Simulation summary

undoped tetragonal HfO2 (P42/nmc) with charge-uncompensated vacancies on 1.56% of O sites, in-plane lattice fixed to that of the (111)-oriented polar phase under +2% biaxial strain, own lowest-energy orientation, Hf32O63 supercell
functional: PBEsol
remark: the same calculation in r2SCAN+rVV10 missed its lab check; the tetragonal cell is distorted, and is tetragonal only on average
energy relative to the polar o-phase (Pca2_1) film: 43.1 meV per formula unit

antipolar orthorhombic (Pbca) ZrO2 with Sc on 6.25% of the cation sites and compensating vacancies on 1.56% of the O sites, clamped to the polar phase's (001) plane at +2% biaxial strain, in its own lowest orientation, one quasi-random Zr30Sc2O63 cell
functional: HSE06 on r²SCAN+rVV10 geometries
remark: not checked against measurements
energy relative to the polar o-phase (Pca2_1) film: -9.8 meV per formula unit

polar orthorhombic Hf0.5Zr0.5O2 (space group 29) with cation-site La at 6.25% and compensating O vacancies on 1.56% of the O sublattice, εxx = εyy = +2% referred to the polar phase's (111) plane, this phase's own lowest-energy orientation, one SQS realization, Hf15Zr15La2O63
functional: HSE06 on r²SCAN+rVV10 geometries
remark: not checked against measurements
energy relative to the polar o-phase (Pca2_1) film: 0.0 meV per formula unit

P21/c phase of ZrO2, polar-phase (001) in-plane lattice, ε∥ = +3%, this phase in its lowest-energy epitaxial orientation
functional: PBEsol
remark: not checked against measurements
energy relative to the polar o-phase (Pca2_1) film: -115.5 meV per formula unit

monoclinic (P21/c) ZrO2 with Ca on 3.12% of the cation sites and compensating vacancies on 1.56% of the O sites, clamped to the polar phase's (001) plane at -3% biaxial strain, in its own lowest orientation, one quasi-random Zr31CaO63 cell
functional: LDA
remark: not checked against measurements
energy relative to the polar o-phase (Pca2_1) film: -17.5 meV per formula unit

ZrO2:Ti (6.25 cat%) in the monoclinic P21/c phase, εxx = εyy = 0% referred to the polar phase's (111) plane, this phase's own lowest-energy orientation, one SQS realization, Zr30Ti2O64
functional: r²SCAN
remark: not checked against measurements; the monoclinic phase is strongly distorted
energy relative to the polar o-phase (Pca2_1) film: 10.8 meV per formula unit

P42/nmc-phase ZrO2 whose cation sites are 3.12% Ba and whose O sites are 1.56% vacant, the vacancies compensating the dopant, εxx = εyy = +1% referred to the polar phase's (111) plane, this phase's own lowest-energy orientation, one SQS realization, Zr31BaO63
functional: PBEsol
remark: the same calculation in r2SCAN+rVV10 missed its lab check; the tetragonal cell is distorted, and is tetragonal only on average
energy relative to the polar o-phase (Pca2_1) film: 14.2 meV per formula unit

Hf0.5Zr0.5O2 (Pbcn, SG 60), εxx = εyy = -1% referred to the polar phase's (001) plane, this phase's own lowest-energy orientation, one SQS realization, Hf16Zr16O64
functional: LDA
remark: not checked against measurements
energy relative to the polar o-phase (Pca2_1) film: 133.8 meV per formula unit

Ce-doped orthorhombic Pbcn HfO2 with 6.25% of cation sites doped, εxx = εyy = +1% referred to the polar phase's (111) plane, this phase's own lowest-energy orientation, one SQS realization, Hf30Ce2O64
functional: r²SCAN+rVV10
remark: not checked against measurements
energy relative to the polar o-phase (Pca2_1) film: 64.3 meV per formula unit

non-polar orthorhombic (Pbcn) HfO2 with Al on 6.25% of the cation sites and compensating vacancies on 1.56% of the O sites, clamped to the polar phase's (001) plane at 0% biaxial strain, in its own lowest orientation, one quasi-random Hf30Al2O63 cell
functional: PBEsol
remark: not checked against measurements
energy relative to the polar o-phase (Pca2_1) film: 67.7 meV per formula unit

monoclinic (P21/c) ZrO2 with Ge on 6.25% of the cation sites, clamped to the polar phase's (001) plane at +1% biaxial strain, in its own lowest orientation, one quasi-random Zr30Ge2O64 cell
functional: HSE06 on r²SCAN+rVV10 geometries
remark: not checked against measurements
energy relative to the polar o-phase (Pca2_1) film: -59.7 meV per formula unit

gadolinium-doped ZrO2, monoclinic P21/c polymorph, 6.25% cation-site substitution, 1.56% of O sites vacant as compensation, εxx = εyy = +3% referred to the polar phase's (001) plane, this phase's own lowest-energy orientation, one SQS realization, Zr30Gd2O63
functional: HSE06 on r²SCAN+rVV10 geometries
remark: not checked against measurements
energy relative to the polar o-phase (Pca2_1) film: -116.9 meV per formula unit

polar orthorhombic ZrO2 (space group 29) with cation-site Mg at 3.12% and compensating O vacancies on 1.56% of the O sublattice, εxx = εyy = 0% referred to the polar phase's (001) plane, this phase's own lowest-energy orientation, one SQS realization, Zr31MgO63
functional: PBEsol
remark: not checked against measurements
energy relative to the polar o-phase (Pca2_1) film: 0.0 meV per formula unit

antipolar orthorhombic (Pbca) ZrO2 doped with 6.25 cat.% Ce, εxx = εyy = -1% referred to the polar phase's (111) plane, this phase's own lowest-energy orientation, one SQS realization, Zr30Ce2O64
functional: PBEsol
remark: not checked against measurements
energy relative to the polar o-phase (Pca2_1) film: -7.9 meV per formula unit

strontium-doped HfO2, monoclinic P21/c polymorph, 3.12% cation-site substitution, 1.56% of O sites vacant as compensation, εxx = εyy = -2% referred to the polar phase's (001) plane, this phase's own lowest-energy orientation, one SQS realization, Hf31SrO63
functional: HSE06 on r²SCAN+rVV10 geometries
remark: not checked against measurements
energy relative to the polar o-phase (Pca2_1) film: -41.2 meV per formula unit

HfO2 (Pbcn, SG 60), polar-phase (011) in-plane lattice, ε∥ = +3%, this phase in its lowest-energy epitaxial orientation
functional: LDA
remark: not checked against measurements
energy relative to the polar o-phase (Pca2_1) film: 99.4 meV per formula unit

polar orthorhombic HfO2 with Si substituting for 6.25% of the cations, εxx = εyy = -1% referred to the polar phase's (111) plane, this phase's own lowest-energy orientation, one SQS realization, Hf30Si2O64
functional: LDA
remark: not checked against measurements
energy relative to the polar o-phase (Pca2_1) film: 0.0 meV per formula unit

P42/nmc-phase Hf0.5Zr0.5O2 whose cation sites are 6.25% Y and whose O sites are 1.56% vacant, the vacancies compensating the dopant, εxx = εyy = +2% referred to the polar phase's (111) plane, this phase's own lowest-energy orientation, one SQS realization, Hf15Zr15Y2O63
functional: r²SCAN
remark: the same calculation in r2SCAN+rVV10 missed its lab check; the tetragonal cell is distorted, and is tetragonal only on average
energy relative to the polar o-phase (Pca2_1) film: 7.8 meV per formula unit

tetragonal (P42/nmc) ZrO2 with Y on 6.25% of the cation sites and compensating vacancies on 1.56% of the O sites, clamped to the polar phase's (001) plane at -2% biaxial strain, in its own lowest orientation, one quasi-random Zr30Y2O63 cell
functional: HSE06 on r²SCAN+rVV10 geometries
remark: the same calculation in r2SCAN+rVV10 missed its lab check
energy relative to the polar o-phase (Pca2_1) film: -7.3 meV per formula unit

aluminum-doped Hf0.5Zr0.5O2, monoclinic P21/c polymorph, 6.25% cation-site substitution, 1.56% of O sites vacant as compensation, εxx = εyy = -2% referred to the polar phase's (001) plane, this phase's own lowest-energy orientation, one SQS realization, Hf15Zr15Al2O63
functional: PBEsol
remark: not checked against measurements
energy relative to the polar o-phase (Pca2_1) film: -39.0 meV per formula unit

magnesium-doped Hf0.5Zr0.5O2, monoclinic P21/c polymorph, 3.12% cation-site substitution, 1.56% of O sites vacant as compensation, εxx = εyy = -1% referred to the polar phase's (001) plane, this phase's own lowest-energy orientation, one SQS realization, Zr16Hf15MgO63
functional: r²SCAN
remark: not checked against measurements
energy relative to the polar o-phase (Pca2_1) film: -43.2 meV per formula unit

strontium-doped ZrO2, antipolar orthorhombic phase (Pbca), 3.12% of cation sites doped, 1.56% of oxygen sites vacant as compensation, εxx = εyy = +2% referred to the polar phase's (111) plane, this phase's own lowest-energy orientation, one SQS realization, Zr31SrO63
functional: r²SCAN
remark: not checked against measurements
energy relative to the polar o-phase (Pca2_1) film: 1.0 meV per formula unit

antipolar orthorhombic (Pbca) HfO2 doped with 6.25 cat.% Ti, εxx = εyy = 0% referred to the polar phase's (111) plane, this phase's own lowest-energy orientation, one SQS realization, Hf30Ti2O64
functional: r²SCAN
remark: not checked against measurements
energy relative to the polar o-phase (Pca2_1) film: -11.4 meV per formula unit

Ce-doped t-Hf0.5Zr0.5O2 (P42/nmc, 6.25% Ce on cation sites), εxx = εyy = -3% referred to the polar phase's (001) plane, this phase's own lowest-energy orientation, one SQS realization, Hf15Zr15Ce2O64
functional: r²SCAN+rVV10
remark: this method missed its lab check
energy relative to the polar o-phase (Pca2_1) film: 5.4 meV per formula unit